Calculated properties

Calculations on a neutral B interstitial in MoCuAl10 in P-1 (36-atom cell) with r²SCAN yield a largest shift of a host atom of 0.495 Å. Calculations on the neutral Cl_i defect in tetragonal ordered Rb0.5Li0.5Cl in P4/nmm, no. 129 (32-atom cell) with r²SCAN (remark: doubtful: the result may have an error that comes from the set-up or the analysis) yield a largest shift of a host atom of 2.392 Å. With r²SCAN, we obtain for the neutral Cu_i defect in triclinic RaGa2SiSe6 in P1, no. 1 (30-atom cell) a largest shift of a host atom of 0.372 Å. With r²SCAN, we obtain for the neutral H_i defect in rhombohedral Ti3Hf2C2N3 in R-3m, no. 166 (40-atom cell) a largest shift of a host atom of 0.157 Å. Calculations on a neutral H interstitial in Mg5AgSn4 in P4/mmm (40-atom cell) with r²SCAN yield a largest shift of a host atom of 0.219 Å. With r²SCAN, we obtain for the neutral Li_i defect in tetragonal PZT 50/50 in P4mm, no. 99 (30-atom cell) a largest shift of a host atom of 0.529 Å. Calculations on a neutral H interstitial in CsMnVCl6 in P312 (27-atom cell) with r²SCAN yield a largest shift of a host atom of 0.675 Å. With r²SCAN, we obtain for the neutral Ba_i defect in orthorhombic ordered BaGa1.5Al0.5 in Fmmm, no. 69 (24-atom cell) a largest shift of a host atom of 1.572 Å.